Calculations on the (100) Mg2Ir2Si surface (P4/mbm) (9.1 Å thick layer) with rev-vdW-DF2 yield a computed band gap of 0.00 eV.